Within r2SCAN+SOC, RbTlAg2Cl6 [R3] is found to have an E_g (r2SCAN+SOC) of 0.90 eV.
C16H18 [C2/c] was studied in r2SCAN+SOC, where its E_g (r2SCAN+SOC) equals 4.07 eV.